DFT results

DFT-HSE06 run on 4H-silicon carbide in P6_3mc, no. 186, P replacing Si complexed with O in an interstitial position finished: transition level ε(-/+) measured from the VBM = 2.27 eV, transition level ε(-/+) measured down from the CBM = 0.87 eV
DFT-r2SCAN run on triiron phosphide in I-4, no. 82 finished: closest Fe–P contact distance = 2.27 Å
DFT-HSE06 run on hexagonal germanium dioxide, Si replacing Ge complexed with H in an interstitial position (remark: the host may rearrange around Si_Ge–H_i(-1)) finished: transition level ε(-/+) measured from the VBM = 4.77 eV, transition level ε(-/+) measured down from the CBM = 0.70 eV
DFT-HSE06 run on In2CrTiF8(1-11) surface in P-1, no. 2, top layer a half-occupied layer of In2F2, then F, F, F, CrTi, F, F, F and In2F2, from the bulk band edges finished: ionization energy = 5.12 eV
DFT-r2SCAN run on Hf2ZrC3 in P-3m1, (10-10) surface, ending in half a plane of ZrC over HfC finished: vacuum work function = 3.54 eV
DFT-r2SCAN run on HgBeSe2 in I-42d, no. 122, self-localized hole (remark: no self-trapped carrier was found) finished: EST = 0.00 eV
DFT-r2SCAN run on C40 CrSi2 in P6222, (10-11) surface, ending in half a plane of Si over Si, from the bulk band edges finished: E_vac − E_CBM = 4.03 eV
DFT-r2SCAN run on Al3.5B0.5C3 in R-3m, no. 166, disordered solid solution finished: average Al–C nearest-neighbor distance = 2.04 Å, average B–C nearest-neighbor distance = 1.90 Å
r2SCAN with HSE06 band edges run on ordered In1.75Ga0.25O3 in C2/c, no. 15, N replacing O, site 8f at 0.1 0.13 0.74 finished: transition level ε(2+/3+) measured from the VBM = 1.15 eV, transition level ε(2+/3+) measured down from the CBM = 1.51 eV, acceptor ionization energy (-/0) = 1.91 eV, transition level ε(-/0) measured down from the CBM = 0.75 eV
r2SCAN with HSE06 band edges run on AgBSe2 in I-42d, Se on B's site (remark: further charges may be stable) finished: ZPL for capture of a valence-band hole (initial charge state -2) = 1.64 eV, Franck–Condon shift for hole capture at charge -2 = 0.40 eV, mean phonon energy ħω for hole capture at q = -2 = 15 meV, lower limit of the Huang-Rhys parameter for hole capture at q = -2 = 26.2, ΔEb (classical, nonradiative hole capture, q = -2) = 0.97 eV, luminescence peak if a centre of charge -2 captures a hole radiatively = 1.24 eV
r2SCAN+rVV10 run on HgxTi1−xSe (x = 0.933) in F-43m, no. 216, disordered solid solution finished: mean abs. μ_spin in Ti spheres = 1.08 μB
DFT-r2SCAN run on hexagonal boron nitride, H in an interstitial position finished: transition level ε(-/+) measured from the VBM = 2.46 eV
DFT-r2SCAN run on alpha-Al2O3 in R-3c, Ge on Al's site (remark: some electrons of Ge_Al(-3) may be the host's own) finished: metastable transition level ε(3-/2-) measured from the VBM = 7.09 eV
DFT-HSE06 run on MgV4O10(01-1) surface in P-1, no. 2, top layer VO, then O, from the bulk band edges finished: E_vac − E_CBM = 5.17 eV
r2SCAN+rVV10 run on Ca3Cu2 in Cmc2_1, no. 36 finished: exfoliation energy = 63.4 meV/Å², energy cost per atom of exfoliating a layer = 156 meV atom⁻¹, N(EF) of the monolayer = 0.50 per eV per atom, monolayer work function = 2.96 eV, single-layer thickness (outermost atoms, center to center) = 8.62 Å
r2SCAN+rVV10 run on Ba3Mg2Sb4(010) surface in C2/m, no. 12, top layer Ba3Mg2Sb4, then Ba3Mg2Sb4 finished: Mg surface-atom displacement along the outward normal, referenced to the slab center = -0.16 Å
r2SCAN+rVV10 run on lanthanum bismuthide(110) surface in Fm-3m, no. 225, top layer a half-occupied layer of LaBi, then LaBi finished: direction-averaged surface stress (tensile positive) = 0.5 N/m
r2SCAN+rVV10 run on RhTeAt in C2/m, no. 12 finished: single-layer electron affinity = 4.18 eV, single-layer thickness (outermost atoms, center to center) = 3.28 Å, layer strain upon isolation from the bulk = -0.7 %, interlayer spacing in the crystal = 6.30 Å, minimum interlayer atom–atom distance = 3.98 Å
r2SCAN+U run on YWO4(111) surface in Cmmm, no. 65, top layer O, then O and YW finished: ESS − EV (filled surface states) = 0.40 eV, direction-averaged surface stress (tensile positive) = 1.5 N/m
DD-RSH-CAM run on CaAl4S7 in Pmn2_1, no. 31, H in an interstitial position finished: transition level ε(-/+) measured from the VBM = 3.11 eV, transition level ε(-/+) measured down from the CBM = 2.39 eV
r2SCAN+rVV10 with HSE06 band edges run on anti-K2NiF4-type Ca4Sb2O, C replacing Sb finished: emission FWHM at 300 K for electron capture in charge state 0 = 0.35 eV
r2SCAN+U run on CuMnSbO6(110) surface in P4_2nm, no. 102, top layer 3 O, then Cu2Mn2Sb2O6, from the bulk band edges finished: ionization energy = 7.38 eV
r2SCAN with HSE06 band edges run on Ca2Al2Hf2O9 in Pbcn, Ca vacancy finished: unpaired-spin count for q = -1 = 1, unpaired-spin count for q = -2 = 0.00
r2SCAN with HSE06 band edges run on barium tetragermanate in P321, no. 150, Ge vacancy defect, site 6g at 0.15 0.66 0.59 finished: transition level ε(4-/3-) measured from the VBM = 3.55 eV, transition level ε(4-/3-) measured down from the CBM = 1.65 eV
r2SCAN with HSE06 band edges run on La2Zn2O5 in Pnma, no. 62, Al replacing Zn, site 4a at 0 0 0 (remark: further charges may be stable) finished: transition level ε(-/+) measured from the VBM = 2.95 eV, transition level ε(-/+) measured down from the CBM = 0.44 eV
DFT-r2SCAN run on CaO3 in Aea2, no. 41, neutral O vacancy defect, site 4a at 0 0 0.47, O-rich finished: change in net magnetisation = 0.0 μB
r2SCAN with HSE06 band edges run on Mg2AsN3 in Cmc2_1, no. 36, antisite N on the As sublattice finished: zero-phonon line energy E_ZPL for capture of an electron by the defect with charge +1 = 2.59 eV, lattice reorganization energy λ (e⁻ capture, initial q = +1) = 0.71 eV, ⟨ħω⟩ (e⁻ capture, initial q = +1) = 73 meV, classical CC-diagram barrier to nonradiative electron trapping by a defect of charge +1 = 1.25 eV, vertical emission energy for radiative electron capture by the +1 state = 1.88 eV, emission FWHM at 300 K for electron capture in charge state +1 = 0.57 eV
DFT-HSE06 run on europium(III) tungstate(010) surface in C2/c, no. 15, top layer 4 O, then 2 O, from the bulk band edges finished: ionization energy = 8.82 eV
r2SCAN+U run on Ca2FeO3Cl(100) surface in P4/nmm, no. 129, top layer Ca2FeO3Cl, then Ca2FeO3Cl finished: Fe surface-atom displacement along the outward normal, referenced to the slab center = -0.08 Å, Cl surface-atom displacement along the outward normal, referenced to the slab center = 0.12 Å
DFT-r2SCAN run on AgV2(P2O7)2(001) surface in P-1, no. 2, top layer a half-occupied layer of AgV, then O finished: vacuum work function = 5.03 eV
DFT-r2SCAN run on Ga4As3P in P-43m, (210) surface, ending in half a plane of As over 2 Ga, from the bulk band edges finished: E_vac − E_CBM = 3.89 eV
DFT-HSE06 run on sodium hydroxide(11-1) surface in P2_1/m, no. 11, top layer O, then NaH, from the bulk band edges finished: ionization energy = 4.86 eV